r²SCAN with HSE06 band edges + a hydrogenic model with r²SCAN's band mass predicts that the P interstitial in inverse spinel SnZn₂O₄ in P4₁22 (remark: a lower state may be missing; a charge may not be stable; the host's gap may be too narrow) has a transition level above valence band (+1/0) of 3.24 eV and a transition level below conduction band (+1/0) of 0.03 eV. DFT-HSE06 predicts that Mo replacing Ge in rutile GeO₂ in P4₂/mnm (total magnetization (μB): 0 for q = +2, 1 for q = +1) has a transition level above valence band (+2/+1) of 0.71 eV and a transition level below conduction band (+2/+1) of 3.06 eV. DD-RSH-CAM gives Au replacing B in zincblende BAs (remark: spin-orbit coupling matters here, and is left out; less sure for a partly filled d or f shell; a charge may not be stable) a transition level above valence band (-1/-2) of 1.58 eV and a transition level below conduction band (-1/-2) of 0.22 eV. DFT-HSE06 predicts that a N monovacancy paired with C replacing Si in beta-Si₃N₄ (3-fold Si-coordinated N site, mean distance 1.74 Å, total magnetic moment 1 μB for q = 0 and 0 μB for q = -1, metastable configuration for q = 0) has a transition level above valence band (0/-1) of 3.53 eV and a transition level below conduction band (0/-1) of 2.23 eV. HISS gives Co on La's site in hexagonal La2O3 in P-3m1 (net spin 2 μB at charge -2 and 1 μB at charge -3) (remark: it has rearranged away from the named sites; the host itself traps this carrier about as well; this method missed its lab check) a transition level above valence band (-2/-3) of 5.64 eV and a transition level below conduction band (-2/-3) of 0.25 eV. DD-r²SCAN gives Cl replacing As in zincblende GaAs (total magnetization (μB): 1 for q = +1, 0 for q = 0) (remark: one charge is never the lowest (negative U)) a transition level above valence band (+1/0) of 0.97 eV and a transition level below conduction band (+1/0) of 0.38 eV. r²SCAN+rVV10 gives Nb on Mo's site beside Cl on S's site in free-standing monolayer 2H-MoS₂ (remark: such values missed their lab check) a transition level above valence band (0/-1) of 2.03 eV, a transition level below conduction band (0/-1) of -0.26 eV and a transition level relative to the vacuum level (0/-1) of -4.13 eV. DFT-HSE06 predicts that Cl replacing N in w-AlN (spin magnetic moments of 1 and 0 μB in charge states +1 and 0, respectively, metastable in charge state 0) has a transition level above valence band (+1/0) of 5.17 eV and a transition level below conduction band (+1/0) of 0.42 eV. DFT-HSE06 gives Bi replacing In in zincblende InP (energetically preferred configuration in each charge state) a transition level above valence band (+2/+1) of 0.28 eV, a pressure coefficient of the transition level's height above the valence band (+2/+1) of 7 meV/GPa and a pressure coefficient of the transition level's depth below the conduction band (+2/+1) of 81 meV/GPa. DD-r²SCAN predicts that Si replacing Hf in ferroelectric orthorhombic HfO₂ (spin magnetic moments of 0 and 1 μB in charge states 0 and -1, respectively, metastable in charge state 0) has a transition level above valence band (0/-1) of 5.27 eV and a transition level below conduction band (0/-1) of 1.60 eV. DD-r²SCAN gives the H interstitial paired with C replacing Si in low quartz (SiO₂) (spin magnetic moments of 0 and 1 μB in charge states +1 and 0, respectively, metastable in charge state +1) (remark: it has rearranged away from the named sites; one charge is never the lowest (negative U)) a transition level above valence band (+1/0) of 6.49 eV and a transition level below conduction band (+1/0) of 4.09 eV. DD-r²SCAN predicts that substitutional Sn paired with substitutional Au in diamond cubic Si (energetically preferred configuration in each charge state) (remark: the spin is unsure) has a transition level above valence band (+1/0) of 0.31 eV, a pressure coefficient of the transition level's height above the valence band (+1/0) of 1 meV/GPa and a pressure coefficient of the transition level's depth below the conduction band (+1/0) of -18 meV/GPa. DD-r²SCAN gives an O monovacancy paired with N replacing O in alpha-Al₂O₃ in R3̄c (spin magnetic moments of 1 and 0 μB in charge states +2 and +1, respectively, metastable in charge state +1) a transition level above valence band (+2/+1) of 3.19 eV and a transition level below conduction band (+2/+1) of 6.96 eV. DFT-HSE06 gives the H interstitial paired with C replacing O in bixbyite In₂O₃ (total magnetization (μB): 1 for q = 0, 0 for q = -1) (remark: one charge is never the lowest (negative U)) a transition level above valence band (0/-1) of 2.22 eV and a transition level below conduction band (0/-1) of 0.38 eV. DFT-HSE06 gives a native O interstitial in m-ZrO₂ (total magnetization (μB): 1 for q = +1, 0 for q = 0) (remark: one charge is never the lowest (negative U)) a transition level above valence band (+1/0) of 0.99 eV and a transition level below conduction band (+1/0) of 4.30 eV. r²SCAN with HSE06 band edges predicts that Se replacing O in tetragonal HfSiO₄ in I4₁/amd (remark: the host's gap may be too narrow; the carriers probably lie mostly on the host's atoms) has a transition level above valence band (0/-2) of 5.82 eV and a transition level below conduction band (0/-2) of 1.42 eV. DD-RSH-CAM gives Ru on Ti's site in rhombohedral BaTiO3 in R3m (remark: less sure for a partly filled d or f shell; a charge may not be stable) a transition level above valence band (+3/+2) of 0.70 eV, a transition level below conduction band (+3/+2) of 4.49 eV, a transition level above valence band (+2/+1) of 0.87 eV and a transition level below conduction band (+2/+1) of 4.32 eV. r²SCAN with HSE06 band edges predicts that the B interstitial in YAG (Al₅Y₃O₁₂) in Ia3̄d (remark: a lower state may be missing; a charge may not be stable; the carriers may be the host's own; the host's gap may be too narrow) has a transition level above valence band (-2/-3) of 6.05 eV and a transition level below conduction band (-2/-3) of 0.20 eV. DFT-r2SCAN predicts that F on C's site next to Si on C's site in 4H-SiC in P63mc (in its lowest form at each charge) (remark: not checked against measurements) has a transition level above valence band (+1/0) of 2.37 eV, a pressure coefficient of the transition level's height above the valence band (+1/0) of 12 meV/GPa and a pressure coefficient of the transition level's depth below the conduction band (+1/0) of -10 meV/GPa. DFT-r2SCAN gives Ti replacing Hf paired with Al replacing Hf in ordered Hf₀.₅Zr₀.₅O₂ in Pc (ordered alloy, ground-state structure in each charge state) (remark: its two charges lie on unlike sites or axes; not checked against measurements) a transition level above valence band (-1/-2) of 3.49 eV, a pressure coefficient of the transition level's height above the valence band (-1/-2) of 29 meV/GPa and a pressure coefficient of the transition level's depth below the conduction band (-1/-2) of -16 meV/GPa. DFT-HSE06 gives Be on Ga's site next to Zn on Ga's site in β-Ga2O3 in C2/m (in its lowest form at each charge) (remark: not checked against measurements) a transition level above valence band (0/-1) of 1.43 eV, a pressure coefficient of the transition level's height above the valence band (0/-1) of -26 meV/GPa and a pressure coefficient of the transition level's depth below the conduction band (0/-1) of 72 meV/GPa. r²SCAN+rVV10 predicts that potassium adatom on free-standing single-layer 1T-SnSe₂ (remark: a shallow level, mostly set by the cell's size; depends on the cell's size; such values missed their lab check) has a transition level above valence band (+1/0) of 0.80 eV, a transition level below conduction band (+1/0) of 0.30 eV and a transition level relative to the vacuum level (+1/0) of -5.53 eV. DD-PBE0 on r²SCAN geometries predicts that an additional calcium atom in the amorphous Al₃O₃N matrix (averaged over the lowest-energy site in each cell) (remark: not checked against measurements; a learned potential made the glass; a charge between them is left out, as it didn't stay on the guest) has a transition level above valence band (+2/0) of 4.18 eV. DFT-HSE06 gives Nb on W's site beside Cl on S's site in free-standing monolayer 2H-WS₂ (remark: such values missed their lab check) a transition level above valence band (0/-1) of 2.51 eV, a transition level below conduction band (0/-1) of -0.15 eV and a transition level relative to the vacuum level (0/-1) of -3.61 eV.